Computed values

We ran transition-state theory on optB88-vdW//r2SCAN+rVV10 on the reaction [C4H10O3P]H* + HfI4 → [C4H10O3P]HfI3* + HI at a full inhibitor layer of butylphosphonic acid (bound by BuPO3H2 → PC4H10O3* + ½ H2; 5.4 per nm²) on pristine W(110) (supercell area 1.48 nm², p_gas = 10 Pa) (remark: not checked against measurements; from a constrained structure, not a true saddle; the final products' energy is unknown; with estimated vibrations) and found that its log10 of the site-normalised net rate (s⁻¹) at 150 °C, parallel reactions not considered is -46.1, its log10 of the site-normalised net rate (s⁻¹) at 250 °C, parallel reactions not considered is -37.7 and its log10 of the site-normalised net rate (s⁻¹) at 350 °C, parallel reactions not considered is -31.9. We ran transition-state theory on rev-vdW-DF2//r2SCAN+rVV10 on the reaction [C2H2O2]H* + RuO4 → [C2H2O2]ORuO2(OH)* at a full inhibitor layer of acetic acid (bound by AcOH + NH2* → C2H3O2* + NH3; 4.3 per nm²), less one molecule per cell, on amorphous Si3N4 with 4.3 NH2 and 4.3 NH per nm² (1.16 nm² cell, gas at 10 Pa) (remark: not checked against measurements; its edge-sharing tetrahedra may be unusually reactive; one patch of a glass that a learned potential made; the slab has a lower form; with estimated vibrations) and found that its log10 of the site-normalised net rate (s⁻¹) at 150 °C, parallel reactions not considered is -8.3, its log10 of the site-normalised net rate (s⁻¹) at 250 °C, parallel reactions not considered is -6.9 and its log10 of the site-normalised net rate (s⁻¹) at 350 °C, parallel reactions not considered is -7.4. We ran transition-state theory on ωB97M-V//r2SCAN+rVV10 on the reaction RuCp2 → Ru(C5H5)* + C5H5* (RuCp2 = bis(cyclopentadienyl)ruthenium) on amorphous HfO2 with 6.7 OH/nm² (supercell area 1.19 nm², p_gas = 10 Pa) (remark: r2SCAN+rVV10 missed its lab check on sticking probabilities; a higher saddle may lie on the way; a lower path may exist; crowded by its periodic images; one patch of a glass that a learned potential made; the product can fall back, so it assumes a further step that takes 1 s; the saddle covers only part of the step; the saddle may be that of another motion; with estimated vibrations) and found that its log10 of the site-normalised net rate (s⁻¹) at 150 °C, parallel reactions not considered is -26.0, its log10 of the site-normalised net rate (s⁻¹) at 250 °C, parallel reactions not considered is -23.2, its log10 of the site-normalised net rate (s⁻¹) at 350 °C, parallel reactions not considered is -21.7 and its log10 of the site-normalised net rate (s⁻¹) at 450 °C, parallel reactions not considered is -20.5. We ran transition-state theory on rev-vdW-DF2//r2SCAN+rVV10 on the reaction O-H* + Ru(tmm)(CO)3 → O-Ru(CO)3(tmm·H)* (Ru(tmm)(CO)3 = tricarbonyl(trimethylenemethane)ruthenium) at a full inhibitor layer of tris(dimethylamino)(methyl)silane (bound by SiMe(NMe2)3 + H* → SiC5H15N2* + C2H7N; 0.7 per nm²) on methylated amorphous SiO2 with 2.8 × 10¹⁴ Si-CH3/cm² and 1.4 × 10¹⁴ OH/cm² (SiOCH model) (supercell area 1.45 nm², p_gas = 10 Pa) (remark: not checked against measurements; one patch of a glass that a learned potential made; the product can fall back, so it assumes a further step that takes 1 s; the slab may have a lower form; with estimated vibrations) and found that its log10 of the site-normalised net rate (s⁻¹) at 150 °C, parallel reactions not considered is -20.5, its log10 of the site-normalised net rate (s⁻¹) at 250 °C, parallel reactions not considered is -19.2 and its log10 of the site-normalised net rate (s⁻¹) at 350 °C, parallel reactions not considered is -18.4. When the reaction Ge2H6 → GeH2(GeH3)* + H* (opening one of the surface's Si-Ge bonds) on Si0.5Ge0.5(100)-(2×1), with one H on each dimer atom (1.22 nm² cell, gas at 10 Pa) is calculated with transition-state theory on rev-vdW-DF2//r2SCAN+rVV10 (remark: this method missed its lab check on sticking probabilities; one random arrangement of the alloy; with estimated vibrations), the log10 of the site-normalised net rate (s⁻¹) at 150 °C, parallel reactions not considered is -17.2, the log10 of the site-normalised net rate (s⁻¹) at 250 °C, parallel reactions not considered is -13.7, the log10 of the site-normalised net rate (s⁻¹) at 350 °C, parallel reactions not considered is -11.4 and the log10 of the site-normalised net rate (s⁻¹) at 450 °C, parallel reactions not considered is -9.7. We ran transition-state theory on ωB97M-V//r2SCAN+rVV10 on the reaction Cl* + Ge2H6 → H* + GeH2(GeH3)Cl on Si(100)-(2×1), with one Cl on each dimer atom (1.18 nm² cell, gas at 10 Pa) (remark: r2SCAN+rVV10 missed its lab check on sticking probabilities) and found that its log10 of the site-normalised net rate (s⁻¹) at 150 °C, parallel reactions not considered is -15.2, its log10 of the site-normalised net rate (s⁻¹) at 250 °C, parallel reactions not considered is -12.3, its log10 of the site-normalised net rate (s⁻¹) at 350 °C, parallel reactions not considered is -10.3 and its log10 of the site-normalised net rate (s⁻¹) at 450 °C, parallel reactions not considered is -8.8. When the reaction HexSH → C6H13S* + H* (by S-H scission; HexSH = hexanethiol) on pristine Cu(111) (supercell area 0.88 nm², p_gas = 10 Pa) is calculated with transition-state theory on optB88-vdW//r2SCAN+rVV10 (remark: r2SCAN+rVV10 missed its lab check on sticking probabilities; assumes that the H is carried off; crowded by its periodic images), the log10 of the site-normalised net rate (s⁻¹) at 150 °C, parallel reactions not considered is 4.4, the log10 of the site-normalised net rate (s⁻¹) at 250 °C, parallel reactions not considered is 4.3, the log10 of the site-normalised net rate (s⁻¹) at 350 °C, parallel reactions not considered is 4.3 and the log10 of the site-normalised net rate (s⁻¹) at 450 °C, parallel reactions not considered is 4.1. When the reaction [C2H5O]* + Mo(CO)6 → [C2H5O]Mo(CO)5* + CO at a full inhibitor layer of ethanol (bound by EtOH + OH* → C2H5O* + H2O; 5.4 per nm²), less one molecule per cell, on amorphous Al2O3 with 7.2 OH per nm² (1.11 nm² cell, gas at 10 Pa) is calculated with transition-state theory on r2SCAN+rVV10 (remark: not checked against measurements; one patch of a glass that a learned potential made; the slab has a lower form; with estimated vibrations), the log10 of the site-normalised net rate (s⁻¹) at 150 °C, parallel reactions not considered is -14.1, the log10 of the site-normalised net rate (s⁻¹) at 250 °C, parallel reactions not considered is -11.4 and the log10 of the site-normalised net rate (s⁻¹) at 350 °C, parallel reactions not considered is -9.6. We ran transition-state theory on optB88-vdW//r2SCAN+rVV10 on the reaction O-H* + MoOCl4 → O-MoOCl3* + HCl on OH/4H-SiC(0001) (one OH on every first-layer Si) (supercell area 0.98 nm², p_gas = 10 Pa) (remark: r2SCAN+rVV10 missed its lab check on sticking probabilities; a higher saddle may lie on the way; an electron probably moves on adsorption; on the hexagonally stacked one of this polytype's two terraces) and found that its log10 of the site-normalised net rate (s⁻¹) at 150 °C, parallel reactions not considered is -6.8, its log10 of the site-normalised net rate (s⁻¹) at 250 °C, parallel reactions not considered is -5.8, its log10 of the site-normalised net rate (s⁻¹) at 350 °C, parallel reactions not considered is -5.2 and its log10 of the site-normalised net rate (s⁻¹) at 450 °C, parallel reactions not considered is -4.6. We ran transition-state theory on r2SCAN+rVV10 on the reaction Hf(NMe2)4 → Hf(NMe2)3* + NMe2* (Hf(NMe2)4 = tetrakis(dimethylamido)hafnium) at a full inhibitor layer of ethanol (bound by EtOH → C2H5O* + ½ H2; 5.7 per nm²), less one molecule per cell, on pristine Ru(0001) (supercell area 1.57 nm², p_gas = 10 Pa) (remark: not checked against measurements; a product has no bond to the surface, and might desorb; an unconfirmed saddle; the inhibitors move aside, over an unknown barrier; the product can fall back, so it assumes a further step that takes 1 s; with estimated vibrations) and found that its log10 of the site-normalised net rate (s⁻¹) at 150 °C, parallel reactions not considered is -11.9, its log10 of the site-normalised net rate (s⁻¹) at 250 °C, parallel reactions not considered is -11.4 and its log10 of the site-normalised net rate (s⁻¹) at 350 °C, parallel reactions not considered is -12.7. When the reaction HfCl4 → HfCl3* + Cl* at a full inhibitor layer of ethanol (bound by EtOH → C2H5O* + ½ H2; 5.9 per nm²) on pristine Mo(110) (supercell area 1.54 nm², p_gas = 10 Pa) is calculated with transition-state theory on r2SCAN+rVV10 (remark: not checked against measurements; a higher saddle may lie on the way; from a constrained structure, not a true saddle; includes a rearrangement of the surface; the inhibitors move aside, over an unknown barrier; the top may be a constrained point on the way into the layer; with estimated vibrations), the log10 of the site-normalised net rate (s⁻¹) at 150 °C, parallel reactions not considered is -6.4, the log10 of the site-normalised net rate (s⁻¹) at 250 °C, parallel reactions not considered is -5.3 and the log10 of the site-normalised net rate (s⁻¹) at 350 °C, parallel reactions not considered is -4.5. When the reaction EtOH → OEt* + H* (by O-H scission; EtOH = ethanol) on amorphous Ta2O5 with 4.7 OH per nm² (1.27 nm² cell, gas at 10 Pa) is calculated with transition-state theory on r2SCAN+rVV10 (remark: this method missed its lab check on sticking probabilities; a lower path may exist; one patch of a glass that a learned potential made; the product can fall back, so it assumes a further step that takes 1 s; the slab has a lower form; with estimated vibrations), the log10 of the site-normalised net rate (s⁻¹) at 150 °C, parallel reactions not considered is -1.4, the log10 of the site-normalised net rate (s⁻¹) at 250 °C, parallel reactions not considered is -3.3, the log10 of the site-normalised net rate (s⁻¹) at 350 °C, parallel reactions not considered is -5.0 and the log10 of the site-normalised net rate (s⁻¹) at 450 °C, parallel reactions not considered is -6.2. When the reaction O-H* + Hf(NMe2)4 → O-Hf(NMe2)3* + HNMe2 (Hf(NMe2)4 = tetrakis(dimethylamido)hafnium) at a full inhibitor layer of trimethoxy(propyl)silane (bound by Si(nPr)(OMe)3 + H* → SiC5H13O2* + CH4O; 1.8 per nm²), less one molecule per cell, on TiN(111) capped by 1 ML O in the next-layer N positions, with one in three O bearing H (supercell area 1.62 nm², p_gas = 10 Pa) is calculated with transition-state theory on optB88-vdW//r2SCAN+rVV10 (remark: not checked against measurements; an upper limit; other bonds change too; with estimated vibrations), the log10 of the site-normalised net rate (s⁻¹) at 150 °C, parallel reactions not considered is 4.1, the log10 of the site-normalised net rate (s⁻¹) at 250 °C, parallel reactions not considered is 4.1 and the log10 of the site-normalised net rate (s⁻¹) at 350 °C, parallel reactions not considered is 4.0.